Computed values

In6PAs3Sb2 (space group P3m1, #156), +2.4% (0001) biaxial strain
functional: DFT-PBEsol
electronic DOS in a window of about ±0.4 eV centered on the Fermi energy: 0.518 states/eV per atom

zirconium tin hydride ZrSnH2 (space group Pmm2, #25)
functional: TPSS
electronic DOS in a window of about ±0.4 eV centered on the Fermi energy: 0.346 states/eV per atom

nickel oxide Ni3O4 (space group Fd-3m, #227)
functional: DFT-r2SCAN
remark: not the ground state; doubtful
electronic DOS in a window of about ±0.4 eV centered on the Fermi energy: 0.615 states/eV per atom

titanium niobium tantalum oxide TiNb2TaO8 (space group Pm, #6), -1.6% (010) biaxial strain
functional: DFT-PBEsol
electronic DOS in a window of about ±0.4 eV centered on the Fermi energy: 0.538 states/eV per atom
E_strain: 6.733 meV atom⁻¹
⟨σ_∥⟩ (tension positive): -5.684 GPa

hafnium zirconium titanium silicide HfZrTi2Si8 (space group Cm, #8)
functional: LAK
electronic DOS in a window of about ±0.4 eV centered on the Fermi energy: 0.241 states/eV per atom

LiLaP2O7 (space group I-4m2), on the lattice of LiLaSb2O7
functional: PW91
remark: doubtful
electronic DOS in a window of about ±0.4 eV centered on the Fermi energy: 0.185 states/eV per atom

lead cadmium telluride PbCdTe2 (space group R-3m, #166)
functional: DFT-PBEsol
electronic DOS in a window of about ±0.4 eV centered on the Fermi energy: 0.159 states/eV per atom

Pt4SSe4Te3 (space group P3m1)
functional: LDA+SOC
remark: doubtful: the average over energy may be far from the value at the Fermi level itself, and can even change the other way
electronic DOS in a window of about ±0.4 eV centered on the Fermi energy: 0.348 states/eV per atom

Mo7CrN8 (space group P3m1)
functional: rSCAN
electronic DOS in a window of about ±0.4 eV centered on the Fermi energy: 0.396 states/eV per atom

tantalum niobium carbide TaNbC2 (space group Cm, #8), +0.5% uniaxial deformation along [001]
functional: DFT-PBE
electronic DOS in a window of about ±0.4 eV centered on the Fermi energy: 0.332 states/eV per atom

hafnium rhenium sulfide Hf3ReS8 (space group Pmm2, #25)
functional: r2SCAN+D3(BJ)
electronic DOS in a window of about ±0.4 eV centered on the Fermi energy: 0.179 states/eV per atom

Ru11Pt intermetallic (space group Pmm2, #25)
functional: RPBE
electronic DOS in a window of about ±0.4 eV centered on the Fermi energy: 0.933 states/eV per atom

zirconium platinum selenide ZrPt3Se8 (space group P2/m, #10), +0.8% (001) biaxial strain
functional: PBE+D3(BJ)
electronic DOS in a window of about ±0.4 eV centered on the Fermi energy: 0.268 states/eV per atom
E_strain: 1.133 meV atom⁻¹
⟨σ_∥⟩ (tension positive): 1.023 GPa

WGe2SiO8 (space group Cmm2, #35)
functional: revPBE
electronic DOS in a window of about ±0.4 eV centered on the Fermi energy: 0.240 states/eV per atom

ZrMn2 intermetallic (space group P63/mmc, #194), in the unit cell of TiMn2
functional: DFT-PBEsol
electronic DOS in a window of about ±0.4 eV centered on the Fermi energy: 1.254 states/eV per atom

ReMo3S5Se3 (space group P3m1, #156), +1.6% (0001) biaxial strain, out-of-plane dimension fixed
functional: PBE+D3(BJ)
remark: doubtful
electronic DOS in a window of about ±0.4 eV centered on the Fermi energy: 0.245 states/eV per atom
spin polarization near E_F: 15.63 %

gold silver indium germanide AuAg9InGe (space group Pm, #6)
functional: DFT-PBEsol
electronic DOS in a window of about ±0.4 eV centered on the Fermi energy: 0.299 states/eV per atom

aluminum tantalum carbide Al4Ta3C6 (space group R-3m, #166)
functional: TPSS
electronic DOS in a window of about ±0.4 eV centered on the Fermi energy: 0.213 states/eV per atom

Hf4Ti4Si5 (space group Cmmm), -1.5% biaxial strain in the (001) plane
functional: DFT-PBE
electronic DOS in a window of about ±0.4 eV centered on the Fermi energy: 0.803 states/eV per atom
E_strain: 4.995 meV atom⁻¹
⟨σ_∥⟩ (tension positive): -2.813 GPa

cobalt nickel silicide Co3NiSi8 (space group Pmmm, #47), +3% uniaxial deformation along [100]
functional: DFT-PBE
electronic DOS in a window of about ±0.4 eV centered on the Fermi energy: 0.284 states/eV per atom
E_strain: 6.956 meV atom⁻¹
uniaxial tensile stress (negative in compression): 6.123 GPa

FeSbS4 (space group Cm, #8), sheared by +2.25% between the [010] and [001] axes
functional: PBE+D3(BJ)
electronic DOS in a window of about ±0.4 eV centered on the Fermi energy: 0.751 states/eV per atom
largest local magnetic moment (spin contribution): 1.865 μB
E_strain: 0.218 meV atom⁻¹
τ: 0.155 GPa

Ga3N2P (space group P3m1, #156)
functional: optB86b-vdW
electronic DOS in a window of about ±0.4 eV centered on the Fermi energy: 0.053 states/eV per atom

Fe4SnGe7 (space group Amm2), +2% biaxial strain in the (100) plane
functional: DFT (LDA)
electronic DOS in a window of about ±0.4 eV centered on the Fermi energy: 0.544 states/eV per atom
spin polarization near E_F: -21.94 %
largest local magnetic moment (spin contribution): 1.584 μB

titanium zirconium niobium nitride Ti3ZrNb2N6 (space group P3m1, #156), in the unit cell of Hf3ZrNb2N6
functional: DFT-PBEsol
electronic DOS in a window of about ±0.4 eV centered on the Fermi energy: 0.469 states/eV per atom